Calculated properties

1. S6Sn2Ti [P-31m, no. 162]: LAK (remark: doubtful: it includes the strain energy of another functional's geometry) enthalpy of mixing ΔH_mix from the P-3m1 end members SnS2 and TiS2 62.75 meV/atom